Simulation summary

Within DFT (r2SCAN), Ca(Ga) in α-GaN (q = -1) (remark: such values missed their lab check, which had only other elements) is found to have an initial-state Ga 2p BE shift vs. the perfect crystal (avg. of 9 atoms, 3.2 Å from defect center) of -0.48 eV and an initial-state Ga 2p core-level shift ΔEB with respect to the perfect crystal for the atom at 3.3 Å from the defect centre of -0.46 eV. Within DFT (r2SCAN), Li(Ga) in beta-Ga2O3 (charge state -2, at the Ga site coordinated by 6 O at 1.94–2.07 Å) (remark: such values missed their lab check, which had only other elements) is found to have an initial-state Ga 2p BE shift vs. the perfect crystal (avg. of 2 atoms, 3.0 Å from defect center) of -0.98 eV, a mean Ga 2p BE shift vs. defect-free bulk in the initial-state approximation (2 atoms 3.1 Å from the defect centre, lower-valued of 2 groups at this distance) of -0.91 eV, a Ga 2p BE shift vs. defect-free bulk in the initial-state approximation (single atom 3.1 Å from the defect centre, higher-valued of 2 environments at this distance) of -0.76 eV, an initial-state Ga 2p BE shift vs. the perfect crystal (avg. of 2 atoms, 3.2 Å from defect center) of -0.86 eV and an initial-state Ga 2p BE shift vs. the perfect crystal (avg. of 2 atoms, 3.3 Å from defect center) of -0.86 eV.